Calculated properties

Within r2SCAN meta-GGA, Li2TlGaTe4 (I-4, tetragonal) is found to have a lowest optical phonon frequency at Γ (imaginary shown as negative) of 41.03 cm-1, a relative permittivity ε_r (electronic contribution, averaged over directions) of 7.736 and a n_∞ (orientational average) of 2.781.
Within DFT (PBEsol), SrMg2P2O8 (R-3) is found to have a lowest optical phonon frequency at Γ (imaginary shown as negative) of 73.84 cm-1, a relative permittivity ε_r (electronic contribution, averaged over directions) of 2.929, a n_∞ (orientational average) of 1.711 and a signed birefringence (n_ε − n_ω) of -0.002.
CoCuGa2 (I-4m2, tetragonal) was studied in r2SCAN meta-GGA, where its lowest optical phonon frequency at Γ (imaginary shown as negative) equals 120.7 cm-1.
Ag2InGaTe4 (I-4) was studied in HSE06 hybrid DFT, where its lowest optical phonon frequency at Γ (imaginary shown as negative) equals 32.53 cm-1.
Mg4P2O (I4/mmm, tetragonal) was studied in DFT (PBEsol), where its lowest optical phonon frequency at Γ (imaginary shown as negative) equals 123.6 cm-1, its relative permittivity ε_r (electronic contribution, averaged over directions) equals 8.452 and its n_∞ (orientational average) equals 2.907.
Within MACE-MPA-0 (machine-learned potential), ZrTiAg (P4/nmm, tetragonal) is found to have a lowest optical phonon frequency at Γ (imaginary shown as negative) of 67.36 cm-1.
CuAgIn2Se2Te2 (P1, triclinic) (sheared by +2.25% between the [010] and [100] axes) was studied in DFT (PBEsol), where its lowest optical phonon frequency at Γ (imaginary shown as negative) equals 40.05 cm-1.
Within PET-OMat-S (machine-learned potential), Ti6O (P-31m, trigonal) is found to have a lowest optical phonon frequency at Γ (imaginary shown as negative) of 149.8 cm-1.